PBEsol run on planar-constrained hexagonal h-Ga0.75Sc0.25N with 8.33% of the cations replaced by Lu, stress-free, one quasi-random Ga32Sc12Lu4N48 cell (remark: not checked against measurements) finished: energy referenced to the wurtzite polymorph = 194.3 meV per formula unit
LDA run on Er-doped zinc-blende AlN (4.17% of cations replaced), stress-free, one quasi-random Al46Er2N48 cell (remark: not checked against measurements) finished: energy referenced to the wurtzite polymorph = 51.7 meV per formula unit
r2SCAN+rVV10 run on layered hexagonal (held flat) GaN with Mg on 2.08% of the cation sites and O on 2.08% of the anion sites, stress-free, one quasi-random Ga47MgN47O cell (remark: not checked against measurements) finished: energy referenced to the wurtzite polymorph = 467.9 meV per formula unit
r2SCAN+rVV10 run on B1-phase AlN with Ca occupying 4.17% and V occupying 2.08% of cation sites, stress-free, one quasi-random Al45Ca2VN48 cell (remark: this method missed its lab check) finished: energy referenced to the wurtzite polymorph = 301.2 meV per formula unit
r2SCAN+rVV10 run on planar-constrained hexagonal h-Ga0.75Sc0.25N with 25% of the cations replaced by Al, stress-free, one quasi-random Ga24Sc12Al12N48 cell (remark: not checked against measurements) finished: energy referenced to the wurtzite polymorph = 222.9 meV per formula unit
HSE06 on r2SCAN+rVV10 geometries run on layered hexagonal (held flat) AlN with Mg on 16.7% of the cation sites and Ta on 8.33% of the cation sites, stress-free, one quasi-random Al36Mg8Ta4N48 cell (remark: not checked against measurements) finished: energy referenced to the wurtzite polymorph = 122.6 meV per formula unit
r2SCAN+rVV10 run on zincblende GaN with 18.8% Ge and 6.25% charge-compensating vacancies on the cation sublattice, stress-free, one quasi-random Ga36Ge9N48 cell (remark: not checked against measurements) finished: energy referenced to the wurtzite polymorph = 27.1 meV per formula unit
r2SCAN run on layered hexagonal (held flat) Zn0.67Mg0.33O with uncompensated vacancies on 2.08% of the O sites, stress-free, one quasi-random Zn32Mg16O47 cell (remark: not checked against measurements) finished: energy referenced to the wurtzite polymorph = 57.1 meV per formula unit
LDA run on rock salt AlN with B on 4.17% of the cation sites, stress-free, one quasi-random Al46B2N48 cell (remark: the same calculation in r2SCAN+rVV10 missed its lab check) finished: energy referenced to the wurtzite polymorph = 253.9 meV per formula unit
r2SCAN run on rock salt Ga0.75Sc0.25N with Gd on 12.5% of the cation sites, stress-free, one quasi-random Ga30Sc12Gd6N48 cell (remark: the same calculation in r2SCAN+rVV10 missed its lab check) finished: energy referenced to the wurtzite polymorph = 415.6 meV per formula unit
HSE06 on r2SCAN+rVV10 geometries run on Gd-doped zinc-blende GaN (41.7% of cations replaced), stress-free, one quasi-random Ga28Gd20N48 cell (remark: not checked against measurements) finished: energy referenced to the wurtzite polymorph = 76.3 meV per formula unit
r2SCAN run on sphalerite-type GaN with Mg and Si occupying 16.7% and 16.7% of the cation sublattice, respectively, stress-free, one quasi-random Ga32Mg8Si8N48 cell (remark: not checked against measurements) finished: energy referenced to the wurtzite polymorph = -1.1 meV per formula unit
r2SCAN run on planar-constrained hexagonal h-AlN with 8.33% of the cations replaced by Nd, stress-free, one quasi-random Al44Nd4N48 cell (remark: not checked against measurements) finished: energy referenced to the wurtzite polymorph = 269.0 meV per formula unit
HSE06 on r2SCAN+rVV10 geometries run on AlN constrained to the flat-layered hexagonal structure with In (16.7% of total cations) segregated to every second cation layer along [0001], stress-free, Al40In8N48 cell (remark: not checked against measurements) finished: energy referenced to the wurtzite polymorph = 333.2 meV per formula unit
LDA run on rock salt GaN with Sc on 33.3% of the cation sites, stress-free, one quasi-random Ga32Sc16N48 cell (remark: the same calculation in r2SCAN+rVV10 missed its lab check) finished: energy referenced to the wurtzite polymorph = 321.0 meV per formula unit
LDA run on Sc-doped zinc-blende GaN (16.7% of cations replaced), stress-free, one quasi-random Ga40Sc8N48 cell (remark: not checked against measurements) finished: energy referenced to the wurtzite polymorph = 39.6 meV per formula unit
r2SCAN run on planar-constrained hexagonal h-GaN with 16.7% of the cations replaced by Er, stress-free, one quasi-random Ga40Er8N48 cell (remark: not checked against measurements) finished: energy referenced to the wurtzite polymorph = 365.8 meV per formula unit
r2SCAN run on cation-deficient rocksalt GaN with 12.5% Hf and 4.17% compensating vacancies on the cation sublattice, stress-free, one quasi-random Ga40Hf6N48 cell (remark: the same calculation in r2SCAN+rVV10 missed its lab check) finished: energy referenced to the wurtzite polymorph = 630.2 meV per formula unit
r2SCAN run on B1-phase GaN with Mg occupying 16.7% and Zr occupying 16.7% of cation sites, stress-free, one quasi-random Ga32Mg8Zr8N48 cell (remark: the same calculation in r2SCAN+rVV10 missed its lab check) finished: energy referenced to the wurtzite polymorph = 456.8 meV per formula unit
PBEsol run on Y-doped zinc-blende Al0.67Sc0.33N (16.7% of cations replaced), stress-free, one quasi-random Al24Sc16Y8N48 cell (remark: not checked against measurements) finished: energy referenced to the wurtzite polymorph = 149.8 meV per formula unit
HSE06 on r2SCAN+rVV10 geometries run on sphalerite-type AlN with Mg and Zr occupying 25% and 25% of the cation sublattice, respectively, stress-free, one quasi-random Al24Mg12Zr12N48 cell (remark: not checked against measurements) finished: energy referenced to the wurtzite polymorph = 107.2 meV per formula unit
LDA run on layered hexagonal (held flat) GaN with Er on 41.7% of the cation sites, stress-free, one quasi-random Ga28Er20N48 cell (remark: not checked against measurements) finished: energy referenced to the wurtzite polymorph = 170.1 meV per formula unit
r2SCAN run on Lu-doped zinc-blende Al0.83Sc0.17N (2.08% of cations replaced), stress-free, one quasi-random Al39Sc8LuN48 cell (remark: not checked against measurements) finished: energy referenced to the wurtzite polymorph = 76.0 meV per formula unit
PBEsol run on rock salt AlN with Ca on 12.5% of the cation sites and Ti on 12.5% of the cation sites, stress-free, one quasi-random Al36Ca6Ti6N48 cell (remark: the same calculation in r2SCAN+rVV10 missed its lab check) finished: energy referenced to the wurtzite polymorph = 158.4 meV per formula unit